Calculated properties

When Ti5SnN6 (C2/m) is calculated with LDA, the average DOS within approximately ±0.4 eV of the Fermi level is 0.450 states/eV per atom. We ran PBEsol on Cu3Se2Te (P3m1) (+3% biaxial strain in the (0001) plane) and found that its average DOS within approximately ±0.4 eV of the Fermi level is 0.362 states/eV per atom and its strain-induced change in total energy is 12.97 meV/atom. We ran PBEsol on RuAsSb (Pmn2_1) and found that its arithmetic mean of the Voigt and Reuss shear moduli is 95.81 GPa, its Young's modulus E in the Hill approximation is 236.4 GPa, its isotropic Poisson ratio (VRH) is 0.234, its speed of sound (longitudinal, polycrystalline) is 5.603 km/s, its S-wave velocity of the polycrystalline material is 3.302 km/s and its Debye temperature derived from elastic moduli is 410.0 K. When antifluorite magnesium plumbide (-0.75% biaxial strain in the (001) plane) is calculated with PBE (remark: without LO-TO splitting), the highest optical phonon frequency at Γ is 198 1/cm.